| formula | space group | case | theory | thermopower at n = 10¹⁹ cm⁻³ and T = 900 K within the constant scattering time approximation [uV/K] | electron inertial (conductivity) effective mass at 900 K for n = 10¹⁹ cm⁻³ [m_0] | Nv*K* for 10¹⁹ electrons/cm³ at T = 900 K | power factor S²σ at optimal electron doping at 900 K for a relaxation time of 10 fs [μW/(cm K²)] | best-axis power factor S²σ at optimal electron doping at 900 K for a relaxation time of 10 fs [μW/(cm K²)] | best-to-worst-axis S²σ ratio at 900 K, at the electron concentration that maximises the best-axis S²σ |
|---|---|---|---|---|---|---|---|---|---|
| mercurous tungstate | C2/c | temperature: 900, bands: hse06, doping: 19 | Boltzmann transport at a constant relaxation time (r2SCAN's bands fitted to HSE06's, with spin-orbit coupling) | -509 | 0.82 | 3.1 | 55.9 | 112.5 | 6.4 |
| monoclinic lanthanum vanadate | - | temperature: 900, bands: hse06, doping: 19 | Boltzmann transport at a constant relaxation time (r2SCAN's bands fitted to HSE06's, with spin-orbit coupling) | -641 | 10.27 | 0.3 | 15.2 | 18.8 | 1.6 |